{"formula": "Nb2CSb", "sg": "R-3m", "case": "(11-20) surface, 6.5 Å film", "xc": "HSE06", "electron work function [eV]": 4.0}
{"formula": "RuO2", "sg": "P42/mnm", "case": "point defect Pd_{Ru}, 1/8 substitution", "xc": "r2SCAN+D3(BJ)-ATM", "D(E) averaged from about 0.4 eV below to about 0.4 eV above EF [states/eV per atom]": 0.518}
{"formula": "Nb6C3N", "sg": "R3", "case": "point defect C_{N}^{0}, 40-atom supercell", "xc": "r2SCAN+D3(BJ)", "D(E) averaged from about 0.4 eV below to about 0.4 eV above EF [states/eV per atom]": 0.422}
{"formula": "AlIrMnNb", "sg": "F-43m", "case": "(110) face, 10.7-Å-thick slab", "xc": "HSE06", "total magnetic moment per atom [μB/atom]": 0.4}
{"formula": "Ga6PAs5", "sg": "C2", "case": "(100) face, 11.9-Å-thick slab", "xc": "r2SCAN", "CBM depth below vacuum [eV]": 4.0}
{"formula": "Zn5PtY6", "sg": "Cmmm", "case": "(010) face, 22.3-Å-thick slab", "xc": "PET-MAD-S 1.6 (machine-learned potential)", "surface energy [J m-2]": 1.2}
{"formula": "Ta3NbPd8", "sg": "Immm", "xc": "r2SCAN+SOC", "remark": "doubtful: it includes the strain energy of another functional's geometry", "energy relative to the composition-weighted average of TaPd2 and NbPd2 in their I4/mmm forms [meV atom⁻¹]": 0.087}
{"formula": "CuFr4Br3", "sg": "Cmmm", "xc": "PBEsol", "lattice parameter a [Å]": 10.36, "lattice constant b [Å]": 14.61, "c lattice constant [Å]": 5.163, "mass per unit volume [g/cm3]": 5.077, "mean NN distance [Å]": 3.646, "average distance between Fr and its 6 nearest neighbours [Å]": 3.656}
{"formula": "PdRh3Ba2Sb4", "sg": "C222", "case": "point defect Cd_{Sb} (site 2 of 3), 1/12 substitution", "xc": "PET-OMAD-S (machine-learned potential)", "substitution energy E_sub [eV]": 1.0}
{"formula": "BaSnS3", "sg": "Pnma", "xc": "HSEsol", "computed bandgap [eV]": 1.6}
{"formula": "CaCu5-type Ni5La", "xc": "PBEsol", "remark": "doubtful: the average over energy may be far from the value at the Fermi level itself, and can even change the other way", "D(E) averaged from about 0.4 eV below to about 0.4 eV above EF [states/eV per atom]": 1.221}
{"formula": "AlSr", "sg": "P63/mmc", "case": "(10-10) face, 7.7-Å-thick slab", "xc": "PBEsol", "D(E) averaged from about 0.2 eV below to about 0.2 eV above EF [states/eV per atom]": 1.232}
{"formula": "CdScCsCl6", "sg": "P312", "case": "(11-20) face, 13.3-Å-thick slab", "xc": "PBEsol", "ionization energy [eV]": 7.3}
{"formula": "PbBiO2F", "sg": "P21/m", "xc": "HISS", "electron effective mass [m_e]": 0.54}
{"formula": "cubic VCsF3", "xc": "r2SCAN+rVV10", "maximum site-projected spin moment [Bohr magnetons]": 2.448}
{"formula": "HfY5P6", "sg": "C2/m", "case": "point defect As_{P} (site 1 of 2), 1/18 substitution", "xc": "MS-B86bl", "D(E) averaged from about 0.4 eV below to about 0.4 eV above EF [states/eV per atom]": 0.175}
{"formula": "Mg6YAg4", "sg": "P-6m2", "case": "Au substituting for Mg (4-fold site), 1 in 18", "xc": "LDA", "remark": "doubtful: it includes the strain energy of another functional's geometry", "substitution energy E_sub [eV]": -0.5}
{"formula": "Sn2Zn6Sc6Si", "sg": "C2/m", "xc": "PBEsol", "reflectance at 589 nm [%]": 50.59, "refractive index at 589 nm": 3.058, "imaginary part of the refractive index at 589 nm": 2.879, "refractive index at 193 nm": 1.042, "imaginary part of the refractive index at 193 nm": 2.450}
{"formula": "Hf2ZrMo3N6", "sg": "P-62m", "case": "(10-10) surface, 13.2 Å film", "xc": "r2SCAN", "mean NN distance [Å]": 2.140, "film thickness measured between the outermost atomic centers [Å]": 11.98, "minimum distance between any two atoms [Å]": 2.001}
{"formula": "Pt2TaS3Se3", "sg": "P3m1", "case": "point defect S_{Se}^{0} (site 2 of 3), supercell size: 36 atoms, reference: pure elements", "xc": "r2SCAN", "remark": "doubtful: it includes the strain energy of another functional's geometry", "defect formation enthalpy ΔHf [eV]": -0.4}
{"formula": "Sr12Si3GeO4", "sg": "Pm", "xc": "PBEsol", "remark": "doubtful: the gap is so narrow that the bands may be inverted", "orientationally averaged effective hole mass (harmonic average) [m_e]": 0.144}
{"formula": "GaIr3Sc2", "sg": "P-3m1", "case": "point defect Sn_{Ga}, 1/6 substitution", "xc": "r2SCAN", "substitution energy E_sub [eV]": 0.8}
{"formula": "GaAg2Ca", "sg": "R-3m", "case": "(10-10) face, 6.5-Å-thick slab", "xc": "HSE06", "D(E) averaged from about 0.2 eV below to about 0.2 eV above EF [states/eV per atom]": 0.409}
{"formula": "LaRhGe", "sg": "I41md", "case": "(100) surface, 8.7 Å film", "xc": "r2SCAN", "electron work function [eV]": 3.2}
{"formula": "pyrite-type CoPS", "xc": "r2SCAN", "lattice parameter a [Å]": 5.405}
{"formula": "η-Cr3Nb3C", "case": "point defect W_{Cr} (6-fold site), 1/12 substitution", "xc": "PBEsol", "substitution energy E_sub [eV]": 0.1}
{"formula": "Zn3NiZr2", "sg": "P63/mmc", "xc": "AM05", "D(E) averaged from about 0.4 eV below to about 0.4 eV above EF [states/eV per atom]": 0.907}
{"formula": "RhCoF6", "sg": "R-3", "xc": "CHGNet 0.3.0 (machine-learned potential)", "volume [Å³/atom]": 13}
{"formula": "Al2Ta3", "sg": "P4/mbm", "case": "(100) face, 17.3-Å-thick slab", "xc": "HSE06", "D(E) averaged from about 0.2 eV below to about 0.2 eV above EF [states/eV per atom]": 0.359}
{"formula": "orthorhombic-I HfO2", "sg": "Pbca", "case": "(010) face, 5.0-Å-thick slab", "xc": "r2SCAN", "ionization energy [eV]": 7.5}
{"formula": "PtYCa2Sr", "sg": "P4/mmm", "case": "point defect Va_{Sr}^{0}, supercell size: 30 atoms, reference: pure elements", "xc": "vdW-DF2", "remark": "doubtful: it includes the strain energy of another functional's geometry", "defect formation enthalpy ΔHf [eV]": 0.7}
{"formula": "Ni3Ge2", "sg": "R-3m", "case": "(0001) face, 12.2-Å-thick slab", "xc": "HISS", "remark": "doubtful: it includes the strain energy of another functional's geometry", "surface energy [J m-2]": 1.6}